At the ωB97M-V/SMD//B3LYP-D4 with no outer waters level, aqueous [Cu(N2H4)(H2O)5]²⁺ (octahedral, doublet, ligand bound by 1 amine N; ligand, in any protonation state: hydrazine) shows an IAO charge on Cu of 1.43 e, a N₂H₄ ligand group charge from intrinsic atomic orbital analysis of 0.25 e, an average IAO charge per water ligand of 0.06 e, a most positive IAO partial charge among the hydrogen atoms of 0.441 e and an integrated spin density on Cu of 0.76.

According to ωB97M-V/SMD//B3LYP-D4 with no outer waters, aqueous [Cu(C2H2N3)(H2O)4]⁺ (square pyramidal, doublet, ligand bound by 1 ring N; ligand, in any protonation state: 1,2,3-triazole) has an IAO charge on Cu of 1.43 e, an intrinsic atomic orbital charge on the 1,2,3-triazole ligand of -0.68 e, an average IAO charge per water ligand of 0.06 e, a most positive IAO partial charge among the hydrogen atoms of 0.445 e and an integrated spin density on Cu of 0.74.

According to ωB97M-V/SMD//B3LYP-D4 with no outer waters, [Cu(C₃H₃NS)(H₂O)₃]⁺ dissolved in water (distorted tetrahedral, singlet, ligand bound by 1 ring N; ligand, in any protonation state: thiazole) has an IAO charge on Cu of 0.74 e, an intrinsic atomic orbital charge on the thiazole ligand of 0.10 e, an average IAO charge per water ligand of 0.05 e and a most positive IAO partial charge among the hydrogen atoms of 0.428 e.

According to ωB97M-V/SMD//B3LYP-D4 with no outer waters, CuF₄²⁻ (aq) (square planar, doublet) has an IAO charge on Cu of 1.48 e, an average IAO charge per F ligand of -0.87 e and an integrated spin density on Cu of 0.77.

At the ωB97M-V/SMD//B3LYP-D4 with no outer waters level, [Cu(C₆H₅O₂)(H₂O)₃]⁺ dissolved in water (square pyramidal, doublet, ligand bound by 1 phenolic O and 1 phenolic OH, protonated at coordinated phenolic O; ligand, in any protonation state: catecholate) shows an IAO charge on Cu of 1.45 e, an intrinsic atomic orbital charge on the catecholate ligand of -0.69 e, an average IAO charge per water ligand of 0.08 e, a most positive IAO partial charge among the hydrogen atoms of 0.446 e and an integrated spin density on Cu of 0.76.

According to ωB97M-V/SMD//B3LYP-D4 with no outer waters, [Cu(C₂H₄N₄)(H₂O)₂]⁺ dissolved in water (T-shaped, singlet, ligand bound by 1 ring N, protonated at ring N; ligand, in any protonation state: 3-amino-1,2,4-triazole) has an IAO charge on Cu of 0.72 e, an intrinsic atomic orbital charge on the 3-amino-1,2,4-triazole ligand of 0.12 e, an average IAO charge per water ligand of 0.08 e and a most positive IAO partial charge among the hydrogen atoms of 0.442 e.

At the ωB97M-V/SMD//B3LYP-D4 with no outer waters level, aqueous [Cu(HO2)3(H2O)]⁻ (square planar, doublet, ligand bound by 3 O, protonated at O ×3; ligand, in any protonation state: peroxide) shows an IAO charge on Cu of 1.33 e, a mean q_IAO per HO₂ ligand of -0.78 e, a q_IAO(H2O ligand) of 0.03 e, a most positive IAO partial charge among the hydrogen atoms of 0.429 e and an integrated spin density on Cu of 0.65.

At the ωB97M-V/SMD//B3LYP-D4 with no outer waters level, the [CuF₂(H₂O)₄] species in an aqueous medium (six-coordinate octahedral, total spin 1/2) shows an IAO charge on Cu of 1.49 e, an average IAO charge per F ligand of -0.84 e, an average IAO charge per water ligand of 0.05 e, a most positive IAO partial charge among the hydrogen atoms of 0.424 e and an integrated spin density on Cu of 0.81.

At the ωB97M-V/SMD//B3LYP-D4 with no outer waters level, [CuO(H₂O)₄]⁺ dissolved in water (square pyramidal, triplet) shows an IAO charge on Cu of 1.41 e, an average IAO charge per water ligand of 0.08 e, an intrinsic atomic orbital (IAO) partial charge of the oxo ligand of -0.74 e, a most positive IAO partial charge among the hydrogen atoms of 0.442 e and an integrated spin density on Cu of 0.72.

According to ωB97M-V/SMD//B3LYP-D4 with no outer waters, aqueous [Cu(C3H3N2)2]⁻ (linear, singlet, ligand bound by 2 ring N; ligand, in any protonation state: imidazole) has an IAO charge on Cu of 0.64 e and a mean intrinsic atomic orbital charge per imidazole ligand of -0.82 e.

At the ωB97M-V/SMD//B3LYP-D4 with no outer waters level, [Cu(C₂H₇O₇P₂)(H₂O)₄]⁺ dissolved in water (octahedral, doublet, ligand bound by 1 alcohol OH and 1 phosphoryl O, protonated at coordinated alcohol O and phosphoryl O ×3; ligand, in any protonation state: 1-hydroxyethane-1,1-diphosphonate) shows an IAO charge on Cu of 1.45 e, an intrinsic atomic orbital charge on the 1-hydroxyethane-1,1-diphosphonate ligand of -0.69 e, an average IAO charge per water ligand of 0.06 e, a most positive IAO partial charge among the hydrogen atoms of 0.449 e and an integrated spin density on Cu of 0.79.

At the ωB97M-V/SMD//B3LYP-D4 with no outer waters level, [Cu(C₂H₃N₃)(H₂O)₂]⁺ dissolved in water (distorted T-shaped, singlet, ligand bound by 1 ring N, protonated at ring N; ligand, in any protonation state: 1,2,4-triazole) shows an IAO charge on Cu of 0.73 e, an intrinsic atomic orbital charge on the 1,2,4-triazole ligand of 0.14 e, an average IAO charge per water ligand of 0.07 e and a most positive IAO partial charge among the hydrogen atoms of 0.441 e.

According to ωB97M-V/SMD//B3LYP-D4 with no outer waters, [Cu(NO₃)(H₂O)₅]⁺ dissolved in water (octahedral, doublet, ligand bound by 1 O; ligand, in any protonation state: nitrate) has an IAO charge on Cu of 1.46 e, a NO₃ ligand group charge from intrinsic atomic orbital analysis of -0.81 e, an average IAO charge per water ligand of 0.07 e, a most positive IAO partial charge among the hydrogen atoms of 0.442 e and an integrated spin density on Cu of 0.80.

According to ωB97M-V/SMD//B3LYP-D4 with no outer waters, aqueous [Cu(C2H3N3)2(H2O)3]²⁺ (square pyramidal, doublet, ligand bound by 2 ring N, protonated at ring N ×2; ligand, in any protonation state: 1,2,4-triazole) has an IAO charge on Cu of 1.41 e, a mean intrinsic atomic orbital charge per 1,2,4-triazole ligand of 0.19 e, an average IAO charge per water ligand of 0.07 e, a most positive IAO partial charge among the hydrogen atoms of 0.440 e and an integrated spin density on Cu of 0.75.

According to ωB97M-V/SMD//B3LYP-D4 with no outer waters, [Cu(C₄H₁₃N₃)(H₂O)]⁺ dissolved in water (roughly tetrahedral, singlet, ligand bound by 3 amine N; ligand, in any protonation state: diethylenetriamine) has an IAO charge on Cu of 0.69 e, an intrinsic atomic orbital charge on the diethylenetriamine ligand of 0.26 e, a q_IAO(H2O ligand) of 0.05 e and a most positive IAO partial charge among the hydrogen atoms of 0.424 e.

According to ωB97M-V/SMD//B3LYP-D4 with no outer waters, the [Cu(OH)₄]⁻ anion in water (singlet square-planar complex) has an IAO charge on Cu of 1.54 e, a mean IAO partial charge on the OH ligands of -0.64 e and a most positive IAO partial charge among the hydrogen atoms of 0.384 e.

According to ωB97M-V/SMD//B3LYP-D4 with no outer waters, [Cu(NH₃)₃(OH)]⁺ dissolved in water (square planar, doublet) has an IAO charge on Cu of 1.34 e, an average intrinsic atomic orbital (IAO) charge per ammonia ligand of 0.15 e, a net IAO charge on coordinated hydroxide of -0.79 e, a most positive IAO partial charge among the hydrogen atoms of 0.366 e and an integrated spin density on Cu of 0.66.

According to ωB97M-V/SMD//B3LYP-D4 with no outer waters, aqueous [Cu(SO4)2]³⁻ (linear, singlet, ligand bound by 2 sulfuryl O; ligand, in any protonation state: sulfate) has an IAO charge on Cu of 0.69 e and a mean q_IAO per SO₄ ligand of -1.84 e.

According to ωB97M-V/SMD//B3LYP-D4 with no outer waters, [Cu(OH)(H₂O)₅]⁺ dissolved in water (six-coordinate octahedral, total spin 1/2) has an IAO charge on Cu of 1.43 e, an average IAO charge per water ligand of 0.06 e, a net IAO charge on coordinated hydroxide of -0.75 e, a most positive IAO partial charge among the hydrogen atoms of 0.438 e and an integrated spin density on Cu of 0.77.